| Compound | Symmetry | System | Functional | Remark | Result | lab value |
|---|---|---|---|---|---|---|
| chromium nitride | P-6m2, No. 187 | on the lattice of MoN | MS2 | - | density of states within about 0.2 eV of the Fermi energy 0.536 states/eV per atom; mean carrier speed at the Fermi energy 3.571 10⁵ m/s; electron spin polarization in an energy window around EF 30.94 %; max. atomic spin moment ms 2.666 μB | unstrained CrN (phase not stated): ordered moment 2.4 μB (for Cr, 77 K) |
| Al5 Ir1 Ti1 | P4/mmm, No. 123 | - | DFT (PBEsol) | without LO-TO splitting | ω_max(Γ) 368 cm-1 | - |
| Se3 Sn1 Te1 W1 | P3m1, No. 156 | - | DFT-LDA | - | density of states within about 0.4 eV of the Fermi energy 0.385 states/eV per atom | - |
| PbRhCl6 | R-3m | - | PBEsol+DMFT | - | max. long-lived d moment (PM state) 0.128 μB; maximum instantaneous local moment of a d shell 1.207 μB; quasiparticle mass enhancement 1.043 | - |
| Ag2 S3 Sc2 Se1 | C2, No. 5 | +2% biaxial strain in the (001) plane, other dimensions held | r²SCAN+D3(BJ)-ATM+SOC | - | calculated minimum direct band gap 2.341 eV | - |
| Mo1 Ni1 | P21/m, No. 11 | - | EAM (force field) | - | incompressibility 132 GPa | - |
| Ge1 O8 Zr3 | I-42m, No. 121 | - | HISS | - | calculated minimum direct band gap 6.848 eV | - |
| Al1 C2 Nb4 Si1 | P-6m2, No. 187 | - | HSE06 hybrid DFT | doubtful: it includes the strain energy of another functional's geometry | formation energy from the elements -0.68 eV per atom | - |
| Ca1 Eu3 Sn8 | P-3m1, No. 164 | - | r2SCAN meta-GGA | - | net spin moment 1.76 μ_B/atom | - |
| SrBe2N2 | I4/mcm | - | PET-OMAD-S (machine-learned potential) | without LO-TO splitting | ω_max(Γ) 1046 cm-1 | - |
| In1 Lu1 O1 Se2 | P4/nmm, No. 129 | - | DFT (PBEsol) | - | incompressibility 80 GPa | - |
| CdBe2Zn2Se5 | R3m | - | SevenNet-l3i5 (machine-learned potential) | without LO-TO splitting | ω_max(Γ) 525 cm-1 | - |